DFT results

GGA-PBEsol predicts that CdCuZn2O4 (space group P2/m, No. 10) has a N(E) within ~0.2 eV of EF of 0.451 states/eV per atom.

HSE06+D3(BJ) predicts that C4N5Te3 (space group P-1, No. 2) has a N(E) within ~0.4 eV of EF of 0.161 states/eV per atom.

LDA predicts that CoIrGeSi3 (space group R3m, No. 160) has a calculated band-gap energy of 0.00 eV.

PET-OMat-S (machine-learned potential) gives LaCa6 (space group R-3, No. 148) a cell volume per atom of 41.0 Å^3/atom.

HSE12s gives Sc4ZrAg5 (space group P4/mmm) a cell volume per atom of 20.4 Å^3/atom.

vdW-DF-cx gives chalcopyrite CdSiAs2 (space group I-42d) a cell volume per atom of 24.4 Å^3/atom.

GGA-PBEsol gives Ca2ZrPbO6 (space group P21/c, No. 14) (with the lattice vectors of Sr2ZrPbO6) a strong-absorption edge at α = 10 × 10⁴ cm⁻¹ of 2.608 eV, an optical reflectance for 589 nm light of 19.95 %, an index of refraction n for 589 nm light of 2.615, a k (589 nm) of 0.001, an index of refraction n for 193 nm light of 2.180 and a k (193 nm) of 1.337.

HSE06 predicts that Ba2Cu4Sn3Bi (space group P-4m2, No. 115) ((100)-plane biaxial strain: -1%) has a cell volume per atom of 24.1 Å^3/atom.

HSE06 gives BaSrCo4C4 (space group I422) (on the lattice of SrCaCo4C4) a N(E) within ~0.2 eV of EF of 0.353 states/eV per atom.

mBEEF gives Hf2ZrSiO8 (space group P-42m, No. 111) a strong-absorption edge at α = 10 × 10⁴ cm⁻¹ of 5.727 eV, an optical reflectance for 589 nm light of 13.09 %, an index of refraction n for 589 nm light of 2.134, a k (589 nm) of 0.000, an index of refraction n for 193 nm light of 2.691 and a k (193 nm) of 0.542.

SOGGA predicts that MnTiF6 (space group Fm-3m, No. 225) has a polycrystalline Poisson's ratio ν (Hill average) of 0.337, a polycrystalline longitudinal elastic wave velocity vl of 6.472 km/s, an isotropic aggregate VS of 3.212 km/s and a ΘD (elastic) of 431.3 K.

GGA-PBEsol gives SrBi2TiO6 (space group R3, No. 146) (under 6 GPa pressure) (remark: doubtful) a CBM effective mass of 1.38 m0.

WC gives CuAgB2Se4 (space group I-4, No. 82) ((001)-plane biaxial strain: +1%) a calculated band-gap energy of 1.58 eV.

r²SCAN predicts that ordered InP0.5Sb0.5 (space group P-4m2, No. 115) (under 6 GPa pressure) has a lattice parameter along the a axis of 5.369 angstrom, a length of lattice vector c of 3.107 angstrom, a calculated density of 7.088 g cm⁻³, a mean nearest-neighbour (NN) spacing of 2.766 angstrom, a shortest bond length from In to its first coordination sphere of 2.711 angstrom and a maximum distance from In to its first-shell neighbors of 3.306 angstrom.

WC gives ScMn6Al2Ge4 (space group P-6m2, No. 187) (NSP calculation) (remark: doubtful: it includes the strain energy of another functional's geometry) an E − EFM (FM-initialized reference) of 147.9 meV per Mn atom.

v2-sregTM predicts that Ti4Co2AgIn4 (space group P2/m) has a calculated band-gap energy of 0.00 eV.

r²SCAN predicts that NbW3Mo (space group Fmm2, No. 42) (uniaxially strained by +3% along [010], zero transverse strain) has a N(E) within ~0.2 eV of EF of 0.425 states/eV per atom and a uniaxial tensile stress (negative in compression) of 11.84 GPa.

GGA-PBEsol predicts that NaBrF6 (space group R-3m, No. 166) has a calculated band-gap energy of 3.47 eV.

r2SCAN+rVV10 predicts that Y2IrCu3 (space group R-3m, No. 166) has a cell volume per atom of 16.6 Å^3/atom.

HSE06 gives ordered Hg0.375Zn0.625S0.75Te0.25 (space group P3m1, No. 156) (+1% axial strain in the [0001] direction) a cell volume per atom of 24.5 Å^3/atom.

HSE06 gives ordered Cd0.5Zn0.5Te (space group Pmn21, No. 31) a cell volume per atom of 32.0 Å^3/atom.

SCAN predicts that K3SeF (space group Pm-3m, No. 221) has a reciprocal of the direction-averaged inverse hole effective mass of 0.919 m0.

MACE-MPA-0 (machine-learned potential) predicts that Cd5SeTe4 (space group I-4) has a C44 of 18.69 GPa, a polycrystalline Poisson's ratio ν (Hill average) of 0.338, a polycrystalline longitudinal elastic wave velocity vl of 3.070 km/s, an isotropic aggregate VS of 1.519 km/s and a ΘD (elastic) of 154.7 K.

vdW-DF-C09 gives CaAg2Si2 (space group I4/mmm, No. 139) ((100)-plane biaxial strain: -2.4%) a cell volume per atom of 18.3 Å^3/atom.

MS0 gives MoMnPt4Al2 (space group P4mm) (remark: doubtful: it includes the strain energy of another functional's geometry) a formation energy of -0.69 eV/atom.

GGA-PBEsol predicts that AgInSe2 (space group R-3m, No. 166) (with the lattice vectors of AgBiSe2) has a N(E) within ~0.2 eV of EF of 0.377 states/eV per atom and a Fermi-surface average of vF of 4.351 10⁵ m/s.

r²SCAN predicts that HfZr3Mo2Si4 (space group Amm2) has a cell volume per atom of 17.0 Å^3/atom.

revTPSS gives FeNi2Co9N3 (space group P-3m1, No. 164) a N(E) within ~0.4 eV of EF of 1.040 states/eV per atom, a spin polarization around the Fermi energy of -71.07 % and a largest atomic spin magnetic moment of 3.068 μB.

mTASK gives Y2PdZnO6 (space group R-3) a calculated minimum direct band gap of 2.417 eV.

HSE06 gives YRh2GaSi (space group P4/nmm, No. 129) a K0 of 157 GPa.

rev-vdW-DF2 gives Y3PSb2 (space group P-3m1, No. 164) ((0001)-plane biaxial strain: +1.5%) a calculated band-gap energy of 0.00 eV.

PBEsol0+SOC predicts that Na2TiWN4 (space group I-4, No. 82) has a calculated minimum direct band gap of 4.276 eV, an isotropic shear modulus μ (Hill approximation) of 39.46 GPa, a Young's modulus E in the Hill approximation of 101.0 GPa, a C11 of 136.3 GPa, a C12 of 36.44 GPa and a C13 of 60.71 GPa.